r2SCAN gives Mg2Au (P-62m) a bulk modulus of 68 GPa. r2SCAN gives Ru2PdAl3 intermetallic (No. 65) a bulk modulus of 207 GPa. r2SCAN gives Sr2MgPd3Ge4 (strontium magnesium palladium germanide) (No. 115) a bulk modulus of 82 GPa. r2SCAN gives Sc3Ir2PdAl3 intermetallic (No. 189) a bulk modulus of 137 GPa.